gaseous AuCl, name: gold monochloride by CCSD(T)//ωB97X-D3(BJ) → electron affinity (adiabatic) 2.15 eV
TiC [Fm-3m], Fe migration by the vacancy mechanism, on Ti's site, paired with a vacancy of Ti by optB86b-vdW on r2SCAN geometries (remark: the same calculation in r2SCAN missed its lab check; an upper bound; a lower path may be missing) → extrinsic diffusion activation energy (fixed vacancy concentration) 5.38 eV
α-quartz SiO2 [P3221], P-vacancy pair (P_Si–V_Si), net spin 1 μB at charge 0 and 0 μB at charge -1, in a metastable form at charge 0 by HISS (remark: this method missed its lab check) → (0/-) level relative to the valence band maximum 2.62 eV, (0/-) level's depth below the conduction band minimum 6.35 eV
initially bare amorphous HfO2, then modified (O replaced by 2 Cl: 7.5 per nm²), recoil ejection of HfCl4 from the surface, kick along the outward normal to the group HfCl4 as a whole with ligands that it shared with its neighbours, which has 2 Hf-Cl and 1 Cl-Hf bonds to the surface and whose Hf lies 1.39 Å below the highest atom, 1.19 nm² cell at 0 K, one trajectory after a recoil of 5.693 eV by r2SCAN molecular dynamics (remark: a learned potential made the glass) → magnetic moment enclosed by the atom-centred spheres of the HfCl4 at a simulation time of 602.02 fs 0.00 Bohr magnetons, magnetic moment enclosed by the atom-centred spheres of the HfCl4 at a simulation time of 671.02 fs 0.00 Bohr magnetons